DFT results

* Cd4HgSe2Te3 [Imm2]: HSE theoretical band gap 0.93 eV
* Hf2ZrTa3Cr6 [Cmmm]: PET-OMat-S (machine-learned potential) bulk modulus 143 GPa
* Hg2Zn3Se4Te [R3m], (0001) in-plane biaxial strain of +0.5%: GGA-PBEsol energy relative to the unstrained cell 0.385 meV/atom, mean in-plane stress, positive in tension 0.472 GPa
* Ge4SSe2Te [Cmmm]: r²SCAN density 5.586 g/cm³, mean distance to the nearest neighbour 2.780 Å, lattice constant a 7.987 Å, lattice constant b 11.30 Å, lattice constant c 4.004 Å, mean distance from the Ge site to its 6 nearest neighbours 2.829 Å
* ZnCdSn2P2As2 [C2], ε_[001] = +1%, uniaxial: GGA-PBEsol lowest optical phonon at the zone centre (negative if imaginary) 56.85 cm⁻¹
* B2CSe [I-42d]: SevenNet-l3i5 (machine-learned potential) lowest optical phonon at the zone centre (negative if imaginary) 246.5 cm⁻¹
* ScLuO3 [P-6m2]: r²SCAN+D3(BJ) lowest optical phonon at the zone centre (negative if imaginary) 148.1 cm⁻¹, mean electronic relative permittivity 3.576, long-wavelength refractive index (mean over directions) 1.891, birefringence (extraordinary less ordinary index) 0.286
* MoN [Pm-3m]: GGA-PBEsol electron-phonon coupling constant λ 0.609, electrons' mean free path at 300 K 7.138 nm
* LaRu2GeP [I4mm]: LDA density of states within about 0.2 eV of the Fermi level 0.449 states/eV per atom
* ZrTi5Ga2N2 [Amm2]: r²SCAN density 5.847 g/cm³, mean distance to the nearest neighbour 2.226 Å, lattice constant a 8.486 Å, lattice constant b 3.134 Å, lattice constant c 10.64 Å, mean distance from the Ti site to its 2 nearest neighbours 2.088 Å
* Sc4SnN2S [P-6m2]: vdW-DF2 theoretical band gap 0.00 eV
* γ-Ge3N4 [Fd-3m]: r²SCAN volume 9.9 Å³/atom